A P atom (in C4H10O3P; bonded to 3 O and C) of reacted BuPO3H2 (split into C4H10O3P (on Mo) and H (on O)) on Mo(110)-(2×1) with 0.5 ML of O in threefold hollow sites (coverage 0.55 per nm²) was studied in RPBE ΔSCF on r²SCAN+rVV10 geometries (remark: not checked against measurements; other products may be lower), where its core-level P 2p3/2 binding-energy shift (relative to P bonded to 3 O and C in gaseous BuPO3H2, after adding the adsorbate-free surface's work function) equals -0.68 eV.